rev-vdW-DF2 gives Hf on Mo's site beside an adatom of H in free-standing monolayer 2H-MoS2 (remark: the same atoms are lower as another defect; such values missed their lab check) a transition level ε(+1/0) measured from the VBM of -0.21 eV, a donor ionization energy (+1/0) of 1.94 eV, a charge-state transition energy E(+1/0) on the absolute vacuum scale of -6.37 eV, an acceptor ionization energy (0/-1) of 0.66 eV, a transition level ε(0/-1) measured down from the CBM of 1.07 eV and a charge-state transition energy E(0/-1) on the absolute vacuum scale of -5.50 eV.
LAK on r²SCAN geometries gives a Zn atom (bonded to 2 O and 2 H; to 3 O without the defect; 1.61 Å from the defect) at an O vacancy holding two H (charge 0; as two H on metals; the missing O was bonded to 3 Zn; nearest metals Zn at 1.6 Å, Zn at 2.1 Å, Zn at 2.3 Å, Zn at 3.1 Å and In at 3.7 Å) in InGaZnO<sub>4</sub> quenched into the amorphous state at 270 K ps⁻¹ (remark: such values missed their lab check; a learned potential made the glass) a ⁶⁷Zn quadrupole coupling constant (C_Q) of 27.4 MHz.
r²SCAN-D4//ωB97X-D3(BJ) predicts that the gas-phase ion-pair formation e⁻ + Mg(NH2)(NEt2) → Mg(NEt2)⁺ (rearranged) + NH2⁻ + e⁻ (remark: not checked against measurements) has a reaction threshold energy from thermochemistry at 0 K of 9.46 eV.
ωB97X-D3(BJ) predicts that gaseous Mg(SH)2⁻ (doublet, anion of: bis(sulfanyl)magnesium) has a distance between the central Mg atom and a coordinating S atom of 2.395 Å and a θ_S-Mg-S of 114 °.